Calculated properties

cyclic CH(O)CHCH2CH2CHCH adsorbed on the Ir(211) surface; r2SCAN+rVV10//rev-vdW-DF2 (remark: the same calculation in rev-vdW-DF2 missed its lab check); formation energy relative to H2O(g), CH4(g) and H2(g) 4.92 eV
transition state for the gas-phase ligand-exchange reaction MoF6 + Zn(C2H5)2 → Mo(C2H5)F5 + Zn(C2H5)F, along the singlet reaction coordinate; ωB97X-D3(BJ); imag. freq. (abs. value) 203 cm⁻¹; Σq_Hirshfeld (atoms of reactant 1) -0.05 e
an isolated pair of neutral Cr and La atoms, lowest electronic state found, spin-unrestricted; scalar-relativistic ωB97M-V (remark: unlike r2SCAN's); number of spin-up minus spin-down electrons with the atoms 0.4 Å apart 3; number of spin-up minus spin-down electrons with the atoms 1.6 Å apart 3
alpha-quartz SiO2 (space group P3221), B on Si's site next to P on Si's site, in its lowest form at each charge; r²SCAN (remark: not checked against measurements); ΔV_rel (q = +1, EF = EV) -23.2 Å^3; relaxation volume in charge state +1 with the Fermi level at the conduction band minimum -8.3 Å^3